We ran r²SCAN on the (130) surface of lanthanum cobalt boride LaCo$_{4}$B$_{4}$ (P4$_{2}$/n) (B termination above CoB) and found that its work function Φ is 4.00 eV.
When the (001) surface of zirconium copper oxide Zr$_{4}$CuO$_{2}$ (Cmcm) (Zr termination above O) is calculated with r²SCAN, the work function Φ is 3.46 eV.
We ran r²SCAN on the (10-10) surface of Sc3O (P63/mcm) (ending in ScO over Sc) and found that its work function Φ is 3.03 eV.
We ran r²SCAN on the (110) surface of Nb5Ge3 (I4/mcm) (ending in half a plane of Ge over 2 Nb) and found that its work function Φ is 4.49 eV.